First-principles data

formula & system & method & remark & adsorption energy before reaction (negative if bound) [eV] & reaction energy (from the separated reactants to the product) [eV] \\
\hline
(101) face of low cristobalite (SiO$_2$) bearing 4.9 F atoms per nm² & etch step (*O)3SiF + H(g) → (*O)2SiF• + *OH (H• breaking the Si-O back bond, from the O side), 1.63 nm² cell & HSE06-D3(BJ)//r2SCAN+rVV10 with a CCSD(T) cluster correction & not checked against measurements & -0.02 & 1.28 \\